Simulation summary

According to r2SCAN+rVV10, SnCs2Se2S (space group C2/m, no. 12) has a density of 4.21 g/cm³, an energy above competing phases of 2 meV/atom and a cohesive energy of 3.38 eV/atom.

When MgSiO3 (enstatite, Pbca) is measured, the density is 3.2 g/cm³ (approximate value). At the r2SCAN level, MgSiO3 (space group Pmma, no. 51) shows a density of 3.01 g/cm³, an energy above competing phases of 107 meV/atom and a cohesive energy of 5.94 eV/atom.

According to r2SCAN+rVV10, InTa8Te (space group P4/nmm, no. 129) has a density of 14.13 g/cm³, a cohesive energy of 7.24 eV/atom and a states at Fermi level of 0.936 per eV per atom.

In experiments on Sr3P2 (phase not stated), the density is 2.68 g/cm³. According to r2SCAN, Sr3P2 (space group Ia-3, no. 206) has a density of 2.99 g/cm³, an energy above competing phases of -25 meV/atom and a cohesive energy of 3.69 eV/atom.

In experiments on BaCN2 (orthorhombic, Pn21a or Pnma), the density is 3.11 g/cm³ (single crystal, X-ray density, X-ray diffraction). At the r2SCAN level, tetragonal BaCN2 shows a density of 4.51 g/cm³, an energy above competing phases of -430 meV/atom and a cohesive energy of 5.74 eV/atom.

According to r2SCAN+rVV10, HgLi2SiTe4 (space group I-42m, no. 121) has a density of 5.21 g/cm³, an energy above competing phases of 12 meV/atom and a cohesive energy of 2.85 eV/atom.

According to r2SCAN+rVV10, Al2NaKSi2Te2Se6 (space group P1, no. 1) has a density of 3.67 g/cm³, an energy above competing phases of 12 meV/atom and a cohesive energy of 3.74 eV/atom.

At the r2SCAN level, AlThLa2C (space group P4/mmm, no. 123) shows a density of 6.64 g/cm³, an energy above competing phases of 83 meV/atom, a cohesive energy of 5.28 eV/atom and a states at Fermi level of 0.48 per eV per atom.